- isolated system of one neutral iron atom and one neutral gallium atom, energetically lowest electronic state obtained: scalar-relativistic r²SCAN highest occupied orbital energy (0.6 Å apart) -5.93 eV, highest occupied orbital energy (0.7 Å apart) -5.79 eV, highest occupied orbital energy (0.8 Å apart) -4.94 eV, highest occupied orbital energy (0.9 Å apart) -4.40 eV, highest occupied orbital energy (1 Å apart) -4.16 eV, highest occupied orbital energy (1.1 Å apart) -4.06 eV
- Ru(0001) (clean surface), reaction Ta(NtBu)(NMe2)3 → Ta(NtBu)(NMe2)2* + NMe2* (Ta(NtBu)(NMe2)3 = (tert-butylimido)tris(dimethylamido)tantalum) at a full inhibitor layer of (dimethylamino)trimethylsilane (bound by SiMe3(NMe2) → SiC5H14N* + ½ H2; 1.9 per nm²), less one molecule per cell,, 1.57 nm² periodic slab model: r²SCAN+rVV10 (remark: not checked against measurements; an unconfirmed saddle) transition-state energy (relative to the separated reactants) -2.20 eV, activation barrier (from the adsorbed state) 0.20 eV, shift of the transition-state energy by the inhibitor (inhibited less uninhibited surface, each at its best site) 1.44 eV